Calculated properties

| Crystal | Symmetry | Case | Functional | Result | observed |
|---|---|---|---|---|---|
| MgRuVO6 (magnesium ruthenium vanadium oxide) | P-421m | - | r2SCAN meta-GGA | density 4.86 g/cm³; energy above competing phases 70 meV/atom; cohesive energy 5.34 eV/atom | - |
| Lu-Mn-Al compound LuMnAl | P4/nmm | - | r2SCAN meta-GGA | density 7.01 g/cm³; cohesive energy 4.00 eV/atom; states at Fermi level 0.448 per eV per atom | - |
| GdSbF6 | R3 | - | r2SCAN+rVV10 | density 6.25 g/cm³; energy above competing phases 147 meV/atom; cohesive energy 4.89 eV/atom | - |
| NbO2 (niobium oxide) | Pbca | - | r2SCAN meta-GGA | density 5.93 g/cm³; cohesive energy 6.81 eV/atom; states at Fermi level 0.044 per eV per atom | NbO2 (tetragonal, I41/a): density 5.9 g/cm³ (theoretical density), cohesive energy 6.9272 eV per atom (0 K) |
| Ti4O5 (titanium oxide) | I4/m | - | r2SCAN+U | density 4.74 g/cm³; energy above competing phases 10 meV/atom | - |
| Mg-Au-Sn compound MgAu2Sn | Fm-3m | - | DFT (PBE) | density 11.11 g/cm³; energy above competing phases 77 meV/atom; cohesive energy 3.01 eV/atom; states at Fermi level 0.31 per eV per atom | - |
| TeO3 | P6322 | without spin polarization | r2SCAN meta-GGA | density 6.65 g/cm³; cohesive energy 3.55 eV/atom | TeO3 (α): density 5.08 g/cm³ |
| K3InAs2 | Ibam | - | r2SCAN+rVV10 | density 3.21 g/cm³; energy above competing phases -24 meV/atom; cohesive energy 2.53 eV/atom | - |
| Cs2NaNbSn5 | Cmcm | - | DFT (PBE) | density 4.63 g/cm³; energy above competing phases 65 meV/atom; cohesive energy 3.00 eV/atom; states at Fermi level 0.65 per eV per atom | - |
| Ca-Zn compound CaZn | Fd-3m | - | r2SCAN meta-GGA | density 3.60 g/cm³; energy above competing phases 57 meV/atom; cohesive energy 1.97 eV/atom; states at Fermi level 0.80 per eV per atom | CaZn (CrB type, Cmcm): density 3.23 g/cm³ (X-ray density, X-ray diffraction) |
| zinc blende CoO | - | - | r2SCAN+U | density 5.25 g/cm³; energy above competing phases -86 meV/atom | CoO (Fm-3m): density 6.44 g/cm³ (single crystal, 298 K) |
| Ti-Os-Ir compound Ti3Os2Ir | P-3m1 | - | r2SCAN meta-GGA | density 13.54 g/cm³; energy above competing phases 26 meV/atom; cohesive energy 7.06 eV/atom; states at Fermi level 0.57 per eV per atom | - |
| K3AgCr2O8 | P-3m1 | - | r2SCAN+rVV10 | density 3.54 g/cm³; energy above competing phases -2 meV/atom; cohesive energy 4.52 eV/atom | - |
| Li4ZnIrO6 (lithium zinc iridium oxide) | Cm | - | r2SCAN meta-GGA | density 5.43 g/cm³; energy above competing phases 67 meV/atom; cohesive energy 4.28 eV/atom | - |
| Mg4Mo3O13 (magnesium molybdenum oxide) | P-43m | without spin polarization | DFT (PBE) | density 1.61 g/cm³; cohesive energy 5.54 eV/atom | - |
| ordered SrSe0.5S0.5 | R-3m | - | r2SCAN meta-GGA | density 4.07 g/cm³; energy above competing phases 6 meV/atom; cohesive energy 4.68 eV/atom | - |